crystal & symmetry & case & method & remark & surface energy [J/m2] \\
\hline
Fe2Se3S & Pm & (10-2) surface, no spin & r2SCAN+rVV10 & may be polar & 1.23 \\
Ba$_{3}$LaAgMn$_{2}$O$_{9}$ & P321 & (10$\bar{1}$0) surface plane & r2SCAN & - & 0.93 \\
Ti$_{7}$Ge$_{2}$N$_{10}$ & P$\bar{3}$m1 & (0001) surface plane & r2SCAN & - & 0.06 \\
Ca3Al2C2O2 & R-3m & (10-17) surface & r2SCAN & - & 1.06 \\
Nd$_{2}$BiO$_{2}$ & Cmce & (100) surface plane & r2SCAN+rVV10 & perhaps lowered by a distortion & 1.23 \\
LiFe$_{2}$GaRh$_{2}$O$_{8}$ & P4$_{3}$2$_{1}$2 & (001) surface plane & r2SCAN+U & - & 1.55 \\
KNaSb$_{2}$Se$_{4}$ & P1 & (10$\bar{1}$) surface plane & r2SCAN+rVV10 & - & 0.24 \\
LiInGa$_{2}$ & P4/mmm & (111) surface plane & r2SCAN & - & 0.48 \\
AcAlO3 & Pm-3m & (210) surface & r2SCAN & - & 1.62 \\
Sb$_{2}$TeO$_{8}$ & P2$_{1}$/c & (100) surface plane & r2SCAN & - & 0.91 \\
YMnCo4 & P-6m2 & (10-11) surface & r2SCAN & - & 2.07 \\
Mg$_{9}$Ag$_{6}$Sb$_{8}$ & F$\bar{4}$3m & (210) surface plane & r2SCAN & - & 0.58 \\
Gd$_{2}$Si$_{2}$O$_{7}$ & P$\bar{1}$ & (001) surface plane & r2SCAN & - & 0.90 \\
LiIn$_{3}$GaP$_{3}$TeS & C2 & (010) surface plane & r2SCAN+rVV10 & - & 0.51 \\
GaCd$_2$AsS$_2$ (190) & No. 36 & - & r2SCAN+rVV10 & - & 0.60 \\
BeCdZn$_{2}$P$_{4}$ & P2$_{1}$ & (11$\bar{1}$) surface plane & r2SCAN & - & 0.63 \\